DFT results

## gas-phase abstraction Ti(N(CH3)2)2Cl2 + H → Ti(N(CH3)2)2Cl + HCl
r2SCAN-D4//ωB97X-D3(BJ) results
remark: the same calculation in ωB97M-V missed its lab check on activation energies; the saddle lies below the separated products; a lower saddle may exist
activation enthalpy at 298 K relative to the separated reactants on the doublet surface: 24.3 kJ mol⁻¹